| formula | system | functional | remark | average Ba–ligand bond length [angstrom] | minimum Ba bond distance d_min [angstrom] | effective number of neighbours coordinating barium | greatest distance of any Ba atom from its ideal site [angstrom] | average Ti–ligand bond length [angstrom] | minimum Ti bond distance d_min [angstrom] |
|---|---|---|---|---|---|---|---|---|---|
| perovskite-phase BaTiO3 with 2 interstitial hydrogen and 1 barium vacancy for every 8 formula units | space group P1, fully optimized lattice, most stable atomic arrangement found | r2SCAN+rVV10 | not checked against measurements | 2.826 | 2.701 | 11.8 | 0.15 | 1.933 | 1.818 |